First-principles data

DFT-r2SCAN run on hexagonal TiNbAlC in P-6m2 finished: imaginary part of the interband dielectric function at 3 eV = 16, imaginary part of the interband dielectric function at 5 eV = 14